Simulation summary

At the revPBE+D3 level, Ga on the Sn site in monoclinic SnGe2O6 [C2/c] (1 in 4) shows a theoretical largest spacing between adjacent energy levels near the Fermi level of 2.553 eV and a theoretical HOMO-LUMO gap of 0.000 eV.
At the DFT-HSE06 level, neutral antisite Nb on the Ta sublattice in tetragonal K3Ta2NbO9 [P4/mmm] (30-atom cell) shows a theoretical largest spacing between adjacent energy levels near the Fermi level of 2.906 eV and a theoretical HOMO-LUMO gap of 2.906 eV.